First-principles data

PBE+U predicts that Li4MnFe3O8 (space group P-1) has a formation energy of -2.0 eV/atom.